First-principles data

The (100) facet of niobium manganese phosphide (NbMn<sub>4</sub>P<sub>2</sub>) (P4<sub>2</sub>/mnm, #136) (thickness t = 13.4 Å) was studied in DFT (PBEsol) (remark: doubtful), where its avg. NN distance r<sub>NN</sub> equals 2.299 angstrom, its separation of the film's two opposite outermost atomic planes equals 12.80 angstrom and its minimum nearest-neighbour distance equals 2.175 angstrom.
Within PET-OMat-S (machine-learned potential), the neutral As<sub>In</sub> defect (next to 3 As and 1 P) in InAl<sub>2</sub>PAs<sub>2</sub> (P3m1, #156) (48-atom supercell, referenced to the pure elements) is found to have an E<sub>f</sub> of 1.3 eV.
The Mn<sub>Co</sub> defect in Ti<sub>2</sub>MoCo intermetallic (P4/mmm, #123) (substituted fraction x = 1/8) was studied in DFT (r2SCAN), where its energy of substitution equals 0.4 eV.
tantalum molybdenum silicide (TaMoSi) (Pnma, #62) was studied in vdW-DF2, where its formation energy equals -0.2 eV per atom.
Within hybrid DFT (HSE06), the (101) facet of sodium thallium oxide (NaTlO<sub>2</sub>) (I4<sub>1</sub>/amd, #141) (thickness t = 4.3 Å) is found to have an electron affinity χ of 2.8 eV.
The Sn<sub>Ti</sub> defect in barium titanium oxide (Ba<sub>3</sub>Ti<sub>2</sub>O<sub>6</sub>) (I4/mmm, #139) (substituted fraction x = 1/6) was studied in vdW-DF2 (remark: doubtful: it includes the strain energy of another functional's geometry), where its energy of substitution equals 3.5 eV.
Sr2CaV2O8 (Cm) was studied in mBJ, where its theoretical E<sub>g</sub> equals 4.4 eV.
Within DFT (r2SCAN), TaNb<sub>4</sub> intermetallic (I4/m, #87) is found to have a unit cell dimension a of 7.381 angstrom, a c of 3.304 angstrom, a density of 10.19 g/cm^3, an avg. NN distance r<sub>NN</sub> of 2.838 angstrom and an average distance from Ta to its 14 nearest neighbors of 3.050 angstrom.
The neutral Au<sub>K</sub> defect in rubidium potassium gold antimonide (RbKAuSb) (P2<sub>1</sub>/m, #11) (32-atom supercell, referenced to the pure elements) was studied in hybrid DFT (HSE06) (remark: doubtful: it includes the strain energy of another functional's geometry), where its E<sub>f</sub> equals 0.7 eV.
Within DFT (PBEsol), palladium indium antimonide (Pd<sub>7</sub>InSb<sub>2</sub>) (I4/mmm, #139) is found to have a lowest zone-center optical phonon frequency (negative if imaginary) of 67.92 cm-1.
Within hybrid DFT (HSE06), the (110) surface of Ti2CrZn (P4/mmm) (8.7 Å film) is found to have a vacuum work function of 4.4 eV.
Cu<sub>7</sub>Zn<sub>2</sub>Ga<sub>2</sub> intermetallic (Imm2, #44) was studied in DFT (LDA), where its electronic density of states near the Fermi level (within about 0.4 eV) equals 0.269 states/eV per atom.